Crystal & Symmetry & Functional & D$_{calc}$ [g cm⁻³] & Energy above the convex hull of competing phases [meV per atom] & Atomisation energy per atom [eV atom⁻¹] & N(E$_F$) [per eV per atom] \\
\hline
SrCdSb2 & P21/m & r²SCAN+rVV10 & 6.22 & 5 & 2.92 & 0.03 \\